Simulation summary

Calculations on the gas-phase dissociative ionization e⁻ + InMe(iPr) → In(iPr) + CH3⁺ + 2 e⁻ with PBE0-D3(BJ)//ωB97X-D3(BJ) (remark: not checked against measurements) yield a thermochemical threshold energy at 0 K of 11.17 eV.
With ωB97M-V//ωB97X-D3(BJ), we obtain for the gas-phase dissociation InMe2(NH2) → InMe2 + NH2 (remark: not checked against measurements) a bond dissociation energy at 0 K of 3.30 eV.
With r2SCAN+rVV10, we obtain for wurtzite-type GaN with magnesium substituted on 4.17% and zirconium on 4.17% of the cation sites (fully relaxed Ga44Mg2Zr2N48 supercell, one special quasi-random structure) a volume per cation site of 23.04 Å³, a c/a ratio of 1.620 and a mean internal parameter u of 0.3780.
With HSE06, we obtain for GaN (wurtzite), La content 41.7% of cation sites (zero stress, one Ga28La20N48 special quasirandom structure (SQS), single-domain) (remark: not checked against measurements) an elastic constant C11 of 145 GPa, an elastic constant C12 of 89 GPa, an elastic constant C13 of 92 GPa, an elastic constant C33 of 178 GPa and an elastic constant C44 of 37 GPa.
With PBE0-D3(BJ)/SMD//B3LYP-D4 with no outer waters, we obtain for the formation of [Fe(C2H3N3)2(H2O)4]³⁺ from [Fe(C2H3N3)(H2O)5]³⁺ and C2H3N3 in water with loss of H2O (ligand, in any protonation state: 1,2,4-triazole) (remark: the same calculation in ωB97M-V/SMD missed its lab check; the method's mean absolute error on like measurements is 8.8 log units) a log10 of the binding constant at 25 °C of 1.9.
Calculations on an isolated K⁰–Au⁰ atom pair (Φ = V/VC, with VC the bare-nucleus Coulomb repulsion, lowest electronic state found) with scalar-relativistic r2SCAN (remark: not checked against measurements) yield a screening function (2.2 Å apart) of -0.000142 and a screening function (2.4 Å apart) of -0.000252.
With HSE06 on r2SCAN geometries, we obtain for a Zn atom (bonded to 4 O; 2.12 Å from the defect) at an O vacancy (charge +2; the missing O was bonded to 1 Ga and 3 Zn; nearest metals Zn at 2.1 Å, Zn at 2.2 Å, Zn at 2.3 Å, Ga at 2.4 Å and Zn at 3.5 Å) in amorphous GaZnO_x (Ga/Zn = 1/5) (remark: such values missed their lab check; a learned potential made the glass; includes a lasting rearrangement of the glass) a quadrupole coupling C_Q of ⁶⁷Zn of 36.0 MHz.
Calculations on volume self-diffusion in ruthenium with r2SCAN (remark: this method missed its lab check) yield a migration barrier of the Ru vacancy of 2.38 eV and a migration barrier of the Ru self-interstitial of 0.00 eV.
Calculations on a Zn atom (bonded to 3 O and 1 H; to 4 O without the defect; 1.83 Å from the defect) at an O vacancy holding two H (charge 0; as two H on metals; the missing O was bonded to 2 Ga and 2 Zn; nearest metals Ga at 1.9 Å, Zn at 2.3 Å, Zn at 2.7 Å, Zn at 3.0 Å and Ga at 3.0 Å) in amorphous GaZnO_x (Ga/Zn = 1/1) with LAK on r2SCAN geometries (remark: such values missed their lab check; a learned potential made the glass) yield a quadrupole coupling C_Q of ⁶⁷Zn of 25.2 MHz.
With rev-vdW-DF2, we obtain for an adlayer of atomic Al on Al-terminated θ-CuAl2(001) (lateral cell area: 1.46 nm²) a work function (14.4 per nm²) of 4.34 eV, a mean Bader charge per adsorbate (14.4 per nm²) of 0.10 e, a work function (15.1 per nm²) of 4.32 eV, a mean Bader charge per adsorbate (15.1 per nm²) of 0.09 e, a work function (15.7 per nm²) of 4.33 eV and a mean Bader charge per adsorbate (15.7 per nm²) of 0.08 e.
With CCSD(T)//ωB97X-D3(BJ), we obtain for the gas-phase dissociative ionization e⁻ + Cr(PF3) → Cr + PF3⁺ + 2 e⁻ (remark: not checked against measurements) a thermochemical threshold energy at 0 K of 11.37 eV.
With ωB97M(2)//PBE0-D3(BJ), we obtain for the gas-phase reaction GeCl2(NH2Me) → GeCl2 + MeNH2 (remark: not checked against measurements) a bond dissociation enthalpy at 298 K of 104.3 kJ/mol.
Calculations on the gas-phase electron-impact dissociative ionization SbFBr2 + e⁻ → Br⁺ + SbFBr + 2e⁻ with CCSD(T)//ωB97X-D3(BJ) (remark: not checked against measurements) yield a thermochemical threshold energy at 0 K of 14.53 eV.
With a mean-field microkinetic model on RPBE//rev-vdW-DF2 (worse than guessing on published processes), we obtain for thermal ALD of Rh on Rh(111) from Rh(acac)(CO)2, then H2 (doses: 10 Pa for 2 s then 100 Pa for 10 s, with 5 s purges, acac: acetylacetonate) (remark: this model missed its lab check; the model has no sink for the precursor's carbon, so any that stays limits growth; self-limited growth, with solid C favoured) a net Rh growth per cycle (200 °C) of 0.22 atoms/nm², a net Rh growth per cycle (300 °C) of 0.56 atoms/nm² and a net Rh growth per cycle (400 °C) of 0.69 atoms/nm².
With rev-vdW-DF2, we obtain for the reaction Ti(N(CH3)2)3(NH2)(Cp)* → Ti(N(CH3)2)2(NH2)(Cp)* + N(CH3)2* on N/Ti-terminated TiN(100) (remark: this method puts whole depositions too far uphill) a reaction energy (each species adsorbed separately) of -1.23 eV.
With DD-r2SCAN, we obtain for zinc on the gallium site (Zn(Ga)) in monoclinic Ga1 In1 O4 Zn1 in P2/m, monoclinic (cation-ordered structure, total magnetic moment 2 μB for q = +1 and 1 μB for q = 0, metastable configuration at q = +1) (remark: such values missed their lab check) a vertical emission energy if radiative (electron capture at charge +1) of 2.25 eV and a vertical photoionization energy (hole release from charge +1) of 1.84 eV.
Calculations on N on As's site next to a vacancy of As in zinc-blende GaAs in F-43m (charge 0, spin 1/2, about C1 symmetry) with HSE06 (remark: this charge is never the stable one) yield a net spin on all the As atoms of 0.29 electrons, a net spin on all the Ga atoms of 0.63 electrons and a net spin on all the N atoms of 0.08 electrons.
Calculations on boron-doped Si3Ge (P-4m2) containing 1.9×10²⁰ cm⁻³ of substitutional B_Ge (1.56% of that sublattice) (ordered alloy, periodically repeated neutral dopants, lattice constants fixed at the undoped r2SCAN values, no SOC) with LAK on r2SCAN geometries (remark: the same calculation in HSE06 missed its lab check) yield an optical effective mass along c (undoped host with as many holes in rigid bands) of 0.326 m_e and an optical effective mass perpendicular to c (undoped host with as many holes in rigid bands) of 0.330 m_e.
With transition-state theory on RPBE, we obtain for an adsorbed Ru monomer on Co(0001) stretched biaxially by 3% (remark: not checked against measurements) a rate per path of hopping in the easiest direction (25 °C) of 2e+10 s⁻¹ and a rate per path of hopping in the easiest direction (100 °C) of 5e+10 s⁻¹.
With LAK on r2SCAN geometries, we obtain for a Zn atom (bonded to 4 O; 2.53 Å from the defect) at interstitial H (charge -1; as a hydroxyl; nearest metals Zn at 2.4 Å, Zn at 2.5 Å, Zn at 2.6 Å, Zn at 2.8 Å and Ga at 2.8 Å) in amorphous Ga-Zn oxide (Ga:Zn = 2:1) (remark: such values missed their lab check; a learned potential made the glass; metals trap two of the electrons, and in HSE06 such forms are almost never as stable as charge +1; includes a lasting rearrangement of the glass) a quadrupole coupling C_Q of ⁶⁷Zn of 29.4 MHz.
With r2SCAN, we obtain for a Ga atom (bonded to 5 O; 3.44 Å from the defect) at interstitial H (charge -1; as H on metal; nearest metals Ga at 1.5 Å, Ga at 2.9 Å, Ga at 2.9 Å, Ga at 3.0 Å and Ga at 3.0 Å) in am-Ga2O3 (remark: not checked against measurements; a learned potential made the glass; usually not the lowest form at this charge; includes a lasting rearrangement of the glass; without the cell's charged background, about 0.2 eV higher per unit of positive charge; with the core hole its sign may differ) an initial-state Ga 1s binding-energy shift (relative to its element's mean in the defect-free film) of 0.32 eV and an initial-state Ga 1s binding-energy shift (relative to the same atom without the defect) of 0.23 eV.
Calculations on the gas-phase dissociative electron attachment e⁻ + BMe2(NH3) → BMe2⁻ + NH3 with CCSD(T)//ωB97X-D3(BJ) (remark: not checked against measurements) yield a thermochemical threshold energy at 0 K of 0.66 eV.
With r2SCAN with HSE06 band edges, we obtain for silicon-site palladium (Pd(Si)) in beta-Si3N4 in P6_3/m, hexagonal (dopant-favourable growth limit, (Δμ_Pd, Δμ_Si) = (-0.28, -1.6) eV with respect to the elements) (remark: not checked against measurements) a formation energy with Fermi level at valence band top (charge +2) of 6.86 eV, a formation energy with Fermi level at valence band top (charge +1) of 6.94 eV, a formation energy with Fermi level at valence band top (charge 0) of 7.70 eV, a formation energy with Fermi level at valence band top (charge -1) of 9.47 eV, a formation energy with Fermi level at valence band top (charge -2) of 12.46 eV and a formation energy with Fermi level in mid gap of 6.59 eV.
Calculations on an O atom (bonded to 2 In and 2 Ga; 3.55 Å from the defect) at an O vacancy (charge 0; the missing O was bonded to 1 In and 2 Ga; nearest metals Ga at 1.4 Å, Ga at 2.0 Å, In at 2.1 Å, Ga at 3.4 Å and Ga at 3.4 Å) in amorphous InGaO_x (In/Ga = 1/2) with LAK on r2SCAN geometries (remark: such values missed their lab check; a learned potential made the glass) yield a quadrupole coupling C_Q of ¹⁷O of -3.34 MHz.
With r2SCAN, we obtain for a hydrogen–fluorine defect pair (H(i)–F(O)) in α-Al2O3 in R-3c, rhombohedral (in the q = -2 charge state) (remark: leaves out electrons in basins with no nucleus) a Bader charge of O (mean over 2 atoms 2.8 Å from the defect's centre) of -1.69 e, a Bader charge of Al (one atom 2.9 Å from the defect's centre) of 2.50 e, a Bader charge of O (one atom 2.9 Å from the defect's centre) of -1.65 e, a Bader charge of O (one atom 3.0 Å from the defect's centre) of -1.69 e, a Bader charge of O (one atom 3.1 Å from the defect's centre) of -1.67 e and a Bader charge of O (mean over 2 atoms 3.2 Å from the defect's centre) of -1.69 e.
Calculations on gallium-doped Al0.75Sc0.25N, hexagonal BN-like polymorph with planarity enforced, 8.33% cation-site doping (in-plane cell vectors of the wurtzite phase's (0001) plane scaled by -1% biaxial strain, one special quasi-random Al32Sc12Ga4N48 cell) with HSE06 on r2SCAN+rVV10 geometries (remark: not checked against measurements) yield a highest filled level relative to the wurtzite film's (aligned at the anions) of 1.56 eV and a lowest empty level relative to the wurtzite film's (aligned at the anions) of -0.46 eV.
With r2SCAN on r2SCAN+rVV10 geometries, we obtain for a surface Hf atom (bonded to 6 O, and to N of the adsorbate; 0.8 Å below the adsorbate-free surface's top heavy atom; one of 2 alike) beside intact adsorbed Hf(NMe2)4 on bare monoclinic HfO2(-111) (coverage 0.76 per nm²) a Bader charge of Hf (ground state) of 2.62 e, a Bader charge of Hf (with the core hole, counting its charge) of 2.74 e and a range of the initial-state Hf 4f7/2 shifts over the like atoms (highest less lowest) of 0.15 eV.
Calculations on a C atom (in C2H5; bonded to 3 H and C) of reacted ZnEt2 (split into C2H5Zn (on Ir) and C2H5 (on Ir)) on bare Ir(111) (coverage 0.98 per nm²) with r2SCAN ΔSCF on r2SCAN+rVV10 geometries (remark: not checked against measurements; other products may be lower) yield a core-level C 1s binding-energy shift (relative to C bonded to 3 H and C in gaseous ZnEt2, after adding the adsorbate-free surface's work function) of -1.35 eV, an initial-state part of the C 1s shift (relative to C bonded to 3 H and C in gaseous ZnEt2, after adding the adsorbate-free surface's work function) of 1.00 eV and a final-state (screening) part of the C 1s shift (relative to C bonded to 3 H and C in gaseous ZnEt2, after adding the adsorbate-free surface's work function) of -2.35 eV.
With r2SCAN, we obtain for H migration by the interstitial mechanism in TiAlN2 in I41/amd (at the highest saddle for diffusion in three dimensions, H next to 1 N and 1 Ti) (remark: rough, from a coarse k-mesh) a relaxation volume of 3.0 Å³.
With RPBE ΔSCF on r2SCAN+rVV10 geometries, we obtain for a surface Cu atom (bonded to 9 Cu, and to C of the adsorbate; level with the adsorbate-free surface's top heavy atom; one of 3 alike) beside reacted W(CO)6 (split into C5O5W (on Cu) and CO (on Cu)) on clean Cu(111) surface (1.14 nm⁻² coverage) (remark: its lab check passed, but had no case like this; other products may be lower) a core-level Cu 2p3/2 binding energy (from the Fermi level, calibrated to one measured line) of 933.01 eV and a core-level Cu 2p3/2 binding-energy shift (relative to the substrate's own line) of 0.20 eV.
Calculations on the gas-phase ion-pair formation e⁻ + Si(NEt2)(OMe)3 → Si(NEt2)(OMe)2⁺ + OCH3⁻ + e⁻ with ωB97M-V//ωB97X-D3(BJ) (remark: not checked against measurements) yield a thermochemical threshold energy at 0 K of 9.23 eV.
With harmonic transition-state theory on optB88-vdW//rev-vdW-DF2, we obtain for the reaction Mo(C6H6)* → Mo(cyclo[CCHCHCHCHCH])* + H* on Mo/N-terminated β-Mo2N(001) (remark: the same calculation in rev-vdW-DF2 missed its lab check on barriers) a log10 of the forward rate constant in s⁻¹ (200 °C) of 4.7, a log10 of the forward rate constant in s⁻¹ (300 °C) of 6.0, a log10 of the forward rate constant in s⁻¹ (400 °C) of 6.9 and a log10 of the backward rate constant in s⁻¹ (300 °C, per site at unit coverages) of 7.0.